Computed values

Formula, Space group, Case, Functional, Remark, Result
the reaction CCHCHCCHC* → CCHCHC* + CHC* on Rh(111) precovered with 4.0 N per nm², -, 1.01 nm² cell, RPBE//rev-vdW-DF2, "not checked against measurements; the layer rearranges into a higher form than its reference, and a lower one may exist", energy of reaction with all species adsorbed separately 0.26 eV
Ca5Ir, Pnma, "r2SCAN structure, axes c < a < b", r²SCAN + Boltzmann transport with a constant mean free path, not checked against measurements, "three-axis-averaged transverse orbital Δρ/ρ(0) at Bℓ = 100 T nm (ℓ the mean free path) 6.9 %; three-axis-averaged transverse orbital Δρ/ρ(0) at Bℓ = 1000 T nm (ℓ the mean free path) 110 %; longitudinal Lorentz-force magnetoresistance Δρ/ρ0 (three-axis mean, B × mean free path = 100 T nm) 4.5 %; longitudinal Lorentz-force magnetoresistance Δρ/ρ0 (three-axis mean, B × mean free path = 1000 T nm) 49 %"
amorphous In-Ga-O with In:Ga = 3:1, -, "O atom (neighbours In at 2.11 Å (which has 6 O), In at 2.17 Å (6 O), In at 2.17 Å (6 O)), defect-free, quenched sample 4, 1 eV broadening, energy scale calibrated to ZnO's measured peak", r²SCAN with half a core hole, such values missed their lab check; a learned potential made the glass, photon energy at which the O K-edge absorption cross section first reaches 0.25 Mb 531.36 eV; O K-edge XAS centroid (528–548 eV) 538.23 eV; position of the 1st of 2 absorption peaks at the O K edge 533.3 eV; photon energy of O K-edge absorption peak 2 of 2 538.2 eV
gaseous ZrF2(NH2), -, name: amidodifluorozirconium, binary-encounter-Bethe (BEB) theory on Hartree-Fock orbitals with an ωB97M-V threshold, not checked against measurements; Hartree-Fock's electronic state may differ from DFT's, electron-impact TICS at 50 eV 7.37 Å²; electron-impact TICS at 70 eV 8.19 Å²; electron-impact TICS at 100 eV 8.38 Å²; electron-impact TICS at 200 eV 7.21 Å²; electron-impact TICS at 500 eV 4.54 Å²; electron-impact TICS at 1000 eV 2.84 Å²
gas-phase reaction e + NiO → O⁺ + Ni + 2e, -, -, B2GP-PLYP-D3(BJ)//ωB97X-D3(BJ), not checked against measurements; the double hybrid and the other functionals disagree; spin-contaminated, thermochemical threshold at 0 K 16.32 eV
gaseous GaMeEt, -, name: ethyl(methyl)gallium, ωB97X-D3(BJ), -, shortest distance from the central gallium atom to a ligand carbon atom 1.996 Å; largest Ga–C separation between centre and ligand 2.002 Å; ∠C–Ga–C 118 degrees
fourth transition state in the aqueous cleavage of the Si-N bond of Si(NH2)(OH)2-NHSiH3 (a cluster model of silicon nitride) by HF2⁻, -, "3 further explicit waters, etchant at 1 mol/L, associative path; at this point: Si-N breaks", ωB97M-V/SMD//B3LYP-D4, -, Wiberg bond order (WBO) of the silicon–nitrogen bond to the leaving group 0.21; IAO partial charge of the central Si 1.87 e; leaving N atom charge (IAO) -0.98 e
BaCuSn2, Cmcm, "r2SCAN structure, axes c < a < b", r²SCAN + Boltzmann transport with a constant mean free path, "this method missed its lab check; the bands' parts of the mean Hall coefficient nearly cancel, so unequal scattering could change even its sign; so anisotropic that a polycrystal's value can lie far from the mean", initial slope dρ_H/dB of the ordinary Hall resistivity for B ∥ a at 295 K (negative if electron-like) 3.73 ×10⁻¹⁰ m³/C; low-field Hall coefficient R0 for H ∥ b at T = 295 K 0.327 ×10⁻¹⁰ m³/C; ordinary part of the weak-field Hall coefficient at 295 K for H//c (RH < 0 if electron-like) -3.68 ×10⁻¹⁰ m³/C; direction-averaged ordinary low-field Hall coefficient RH at 295 K (negative for electrons) 0.125 ×10⁻¹⁰ m³/C
substitutional nitrogen impurity (N_O) in an amorphous oxide of In and Ga in the atomic ratio 2:1, -, "at an O site originally bonded to Ga at 1.87 Å, Ga at 1.92 Å, In at 2.24 Å", DFT-HSE06, "a learned potential made the glass; not checked against measurements, and a related check on crystals missed; a single hole may be bound too weakly; one site in one model; may include the glass's own relaxation", effective correlation energy U_eff -1.19 eV
InGaZnO4, P2/m, "Mg_Zn–O_i center, with its cations ordered, in its lowest form at each charge", DFT-HSE06, not checked against measurements, "V_rel (q = +1, EF = VBM) 11.0 Å3; relaxation volume (charge state +1, electron reservoir at the CBM) 14.7 Å3"
"MoOCl4 on an initially clean TiO2(101) surface, anatase polymorph", -, "coverage 0.86 per nm², reacted: split into MoOCl3 (on O and Ti) and Cl (on Ti), 1 Mo-Cl bond opened", HSE06-D3//r²SCAN+rVV10, not checked against measurements; other products may be lower, "adsorption energy with surface reaction, referenced to the gas-phase molecule (exothermic negative) -1.98 eV"
Dy-doped wurtzite GaN with Dy on 25% of cation sites, -, "stress-free, one quasi-random Ga36Dy12N48 cell", DFT-r2SCAN, the same calculation in r2SCAN+rVV10 missed its lab check, "ε∞,⊥ 5.94; ε∞ (E ∥ c) 6.01"
the reaction CCOH* → CCO* + H* on Ru(0001), -, -, r²SCAN+rVV10//rev-vdW-DF2, the same calculation in rev-vdW-DF2 missed its lab check, activation energy (Ea) relative to the adsorbed reactant state 1.14 eV
AlClI2_ads → AlClI_ads + I_ads on aluminum-terminated theta-phase CuAl2(001), -, -, harmonic transition-state theory on optB88-vdW//rev-vdW-DF2, the same calculation in rev-vdW-DF2 missed its lab check on barriers, "log10 kf(200 °C) in s⁻¹ 10.7; log10 kf(300 °C) in s⁻¹ 11.1; log10 kf(400 °C) in s⁻¹ 11.4; log10 of the reverse rate constant in s⁻¹ at 300 °C, per site at unit coverages 11.2; log10 of the probability of reaction per surface impingement from the gas at 300 °C 0.0"
"hydroxylated monoclinic HfO2(-111), with 2.3 terminal OH and 2.3 bridging OH per nm²", -, "C atom (bonded to 4 F) of intact adsorbed CF4, coverage 0.76 per nm²", r²SCAN ΔSCF on r²SCAN+rVV10 geometries, "not checked against measurements; less sure, as electrons probably drifted into a level that the hole pulls down", "XPS chemical shift of C 1s vs. C bonded to 4 F in CF4(g) -0.76 eV; C 1s BE shift due to final-state effects, referenced to C with 4 bonded F neighbors in CF4 vapor -1.35 eV"
an isolated pair of neutral Sr and In atoms, -, lowest electronic state found, scalar-relativistic r²SCAN, -, energy of the HOMO with the atoms 0.7 Å apart -3.24 eV; energy of the HOMO with the atoms 0.8 Å apart -3.07 eV; energy of the HOMO with the atoms 0.9 Å apart -3.03 eV; energy of the HOMO with the atoms 1 Å apart -3.04 eV; energy of the HOMO with the atoms 1.1 Å apart -3.01 eV; energy of the HOMO with the atoms 1.2 Å apart -2.96 eV
the reaction cyclo[CCHCHCHCHCH]* → cyclo[CCCHCHCHCH]* + H* on Ir(111), -, -, rev-vdW-DF2, not checked against measurements, energy of reaction with all species adsorbed separately 0.26 eV
"Zr(NMe2)4 adsorbed on hydroxylated rutile SnO2(110), with 4.7 terminal OH and 4.7 bridging OH per nm²", -, "coverage 0.78 per nm², intact", RPBE-D3//r²SCAN+rVV10, "not checked against measurements; the gap nearly closes, so it's sensitive to the cell and method; depends on the slab's thickness; at best metastable, as a reacted form is lower in r2SCAN+rVV10", "adsorption energy, negative when adsorption is favourable -1.18 eV"
the gas-phase dissociation SnCl(OEt) → Sn(OEt) + Cl, -, -, CCSD(T)//ωB97X-D3(BJ), not checked against measurements, dissociation energy at 0 K 4.16 eV
SiO2 on the Si3N4 substrate, -, N atom (bonded to 4 Si at 1.79 to 2.03 Å; 4.6 Å from the defect's centre; 3.0 Å into the amorphous Si3N4 from the interface) at an O vacancy (charge +2; 0.4 Å into the amorphous Si3N4 from the interface) in a stack, PBEsol ΔSCF on HSE06 geometries, atoms' shifts narrowly missed their lab check; one small model of the interface, "ΔBE(N 1s) vs. the interior mean of defect-free amorphous Si3N4 2.05 eV; N 1s initial-state shift with respect to the average binding energy in the interior of the amorphous Si3N4 without the defect 2.42 eV; total minus initial-state N 1s BE shift, both measured from the mean line inside the amorphous Si3N4 with the defect absent -0.37 eV"
gas-phase dissociation Zn(NHtBu)2⁺ → Zn(NHtBu) + NHtBu⁺ (rearranged), -, -, ωB97M-V//ωB97X-D3(BJ), not checked against measurements, energy of dissociation at 0 K 0.73 eV
(10-10)-oriented 180° domain wall in Al0.704Sc0.296N with the wurtzite structure, -, "the zigzag inversion boundary IDB*, one random arrangement of 216 sites", r²SCAN+rVV10, not checked against measurements, areal energy density of the domain wall 170 mJ/m²; average domain wall migration barrier per unit area for a one-step advance of a flat wall 374 mJ/m²
D019 ZrNi3, P6_3/mmc, -, r²SCAN + Boltzmann transport with electron-phonon scattering, this method missed its lab check on Hall coefficients for a constant mean free path; so anisotropic that a polycrystal's value can lie far from the mean, initial slope dρ_H/dB of the ordinary Hall resistivity for B ∥ a at 295 K (negative if electron-like) 37.2 ×10⁻¹⁰ m³/C; ordinary part of the weak-field Hall coefficient at 295 K for H//c (RH < 0 if electron-like) 79.3 ×10⁻¹⁰ m³/C; direction-averaged ordinary low-field Hall coefficient RH at 295 K (negative for electrons) 51.2 ×10⁻¹⁰ m³/C; lattice-scattering-limited Hall mobility at 295 K based on averages over directions 250 cm² V⁻¹ s⁻¹
Ge, -, "C_Ge–Sb_Ge center, at the measured lattice, charge +1", DFT-r2SCAN, such values missed their lab check; one k-point can split like atoms by about 0.3 eV, Ge 2p binding-energy shift from the defect-free crystal in the initial-state approximation (average of 3 atoms 2.7 Å from the defect center) 0.64 eV; Ge 2p binding-energy shift from the defect-free crystal in the initial-state approximation (average of 3 atoms 3.3 Å from the defect center) 0.48 eV; Ge 2p binding-energy shift from the defect-free crystal in the initial-state approximation (average of 5 atoms 4.0 Å from the defect center) 0.24 eV; Ge 2p binding-energy shift from the defect-free crystal in the initial-state approximation (average of 3 atoms 4.8 Å from the defect center) 0.18 eV; Ge 2p binding-energy shift from the defect-free crystal in the initial-state approximation (average of 2 atoms 5.2 Å from the defect center) 0.27 eV
the first intermediate in the aqueous cleavage of the Si-O bond of Si(OH)3-OB(OH)2 (a cluster model of borosilicate glass) by HF, -, "3 further explicit waters, etchant at 1 mol/L, associative path; at this point: adduct", B3LYP-D4/C-PCM, -, length of the Si–O bond to the leaving group 1.726 Å; new Si–F bond length 1.746 Å; angle θ between the newly formed bond and the bond to the leaving group (LG) 178 degrees
4H-SiC, -, "Mg_C defect, 4H polytype, quasi-cubic (k) C site, neutral, Mg relaxed off the site, like an interstitial beside a vacancy, 1e20 defects/cm³", HSE06 (partly with r²SCAN force constants) + T-matrix and Boltzmann transport, "the same calculation in r2SCAN missed its lab check; from a small supercell, whose images affect the defect strongly", mean phonon scattering rate at 2 THz due solely to defect-induced IFC changes 0.66 ns⁻¹; mean phonon scattering rate at 3 THz due solely to defect-induced IFC changes 4.2 ns⁻¹; mean phonon scattering rate at 4 THz due solely to defect-induced IFC changes 20 ns⁻¹; mean phonon scattering rate at 6 THz due solely to defect-induced IFC changes 250 ns⁻¹; mean phonon scattering rate at 8 THz due solely to defect-induced IFC changes 210 ns⁻¹; mean phonon scattering rate at 12 THz due solely to defect-induced IFC changes 220 ns⁻¹
amorphous 2:1:2 indium-gallium-zinc oxide, -, "O atom (bonded to 1 In and 2 Ga at 1.85 to 2.28 Å), defect-free, quenched sample 3", r²SCAN with semicore states, "such values missed their lab check; a learned potential made the glass; the sign means little, as η is near 1", C_Q(¹⁷O) -3.71 MHz
β-phase Si3N4(0001) with surface densities of 6.0 nm⁻² for fluorine and 6.0 nm⁻² for NH, -, "ligand transfer F* + Si(CH3)4 → CH3* + SiF(CH3)3, which hands CH3 to a top Si atom (originally bonded to 3 N and 1 F), 1.50 nm² cell", transition-state theory on ωB97M-V//r²SCAN+rVV10 with a CCSD(T) cluster correction, r2SCAN+rVV10 missed its lab check on barriers; a lower path may exist, "log10 k (k in s⁻¹) at 150 °C, starting from the adsorbed state -30.3; log10 k (k in s⁻¹) at 250 °C, starting from the adsorbed state -22.1; log10 k (k in s⁻¹) at 350 °C, starting from the adsorbed state -16.5"
amorphous Al2O3 with 7.2 OH per nm², -, "full inhibitor layer of trichloro(propyl)silane (bound by Si(nPr)Cl3 + H* → SiC3H7Cl2* + HCl), 1.11 nm² cell, 2.7 molecules per nm²", HSE06-D3(BJ)//r²SCAN+rVV10, r2SCAN+rVV10 missed its lab check on layers' densities and losses; one patch of a glass that a learned potential made; the slab has a lower form, layer-averaged reaction energy per molecule -1.07 eV; reaction energy for reinstating the most weakly bound molecule in the layer -0.99 eV
reaction AlH(Cp)* → AlH* + (Cp)* on Al-terminated Al3Ta(110), -, -, r²SCAN+rVV10//rev-vdW-DF2, this method puts whole depositions too far uphill, energy of reaction with all species adsorbed separately 0.77 eV
gas-phase dissociative electron attachment e⁻ + Hf(OiPr)2 → Hf(OiPr) + OiPr⁻, -, -, B2GP-PLYP-D3(BJ)//ωB97X-D3(BJ), not checked against measurements, thermochemical threshold at 0 K 3.63 eV
CHC overlayer on Mo(110), -, 1.12 nm² cell, rev-vdW-DF2, -, work function at a coverage of 6.2 per nm² 4.28 eV; mean Bader charge per adsorbate at 6.2 per nm² -1.21 e; work function at a coverage of 7.1 per nm² 4.19 eV; mean Bader charge per adsorbate at 7.1 per nm² -1.19 e